{"formula": "CCl3N", "sg": "Pnma", "xc": "r2SCAN+rVV10", "computed minimum direct energy gap [eV]": 4.27}
{"formula": "AgK2Se4Ta", "sg": "Fddd", "xc": "HSEsol", "computed minimum direct energy gap [eV]": 2.83, "computed band gap in the presence of spin-orbit coupling [eV]": 2.82, "mass per unit volume [g/cm3]": 4.72, "decomposition energy (negative if stable) [meV/atom]": -12}
{"formula": "BiLaS3", "sg": "Pnma", "xc": "HSE06+D3", "computed minimum direct energy gap [eV]": 2.12, "mass per unit volume [g/cm3]": 6.12, "decomposition energy (negative if stable) [meV/atom]": 68}
{"formula": "BeSe2Zn", "sg": "I-42d", "xc": "r2SCANh", "computed minimum direct energy gap [eV]": 3.71, "mass per unit volume [g/cm3]": 4.87, "decomposition energy (negative if stable) [meV/atom]": 10}
{"formula": "LiMnO4Sb", "sg": "P4/nmm", "xc": "r2SCAN+U", "computed minimum direct energy gap [eV]": 2.14}
{"formula": "K2P2Th", "sg": "P-3m1", "xc": "HSE06 hybrid DFT", "computed minimum direct energy gap [eV]": 1.93}
{"formula": "NaCuF3", "sg": "C2/c", "xc": "r2SCAN meta-GGA", "computed minimum direct energy gap [eV]": 1.39}
{"formula": "Cu4S4Si", "sg": "P-43m", "xc": "HSE06 hybrid DFT", "computed minimum direct energy gap [eV]": 1.19}
{"formula": "vacancy-ordered double perovskite Br6Cs2Hf", "xc": "HSE06 hybrid DFT", "computed minimum direct energy gap [eV]": 4.40, "computed band gap in the presence of spin-orbit coupling [eV]": 4.24}
{"formula": "Ca9Sb2Si3", "sg": "I-4m2", "xc": "HSE06 hybrid DFT", "computed minimum direct energy gap [eV]": 1.28}
{"formula": "Ag2BaO2", "sg": "I41/amd", "xc": "r2SCANh", "computed minimum direct energy gap [eV]": 2.92, "mass per unit volume [g/cm3]": 6.92, "decomposition energy (negative if stable) [meV/atom]": -8}
{"formula": "P2S6Sn", "sg": "P312", "xc": "HSE06+D3", "computed minimum direct energy gap [eV]": 2.11, "mass per unit volume [g/cm3]": 3.16, "decomposition energy (negative if stable) [meV/atom]": 6}